DFT results

Crystal  Symmetry  System  Method  Remark  Top optical phonon [cm-1]
Zr$_{2}$TiCu  P4/mmm  under biaxial strain of +3% in the (100) plane, other dimensions fixed  DFT (PBEsol)  without LO-TO splitting  211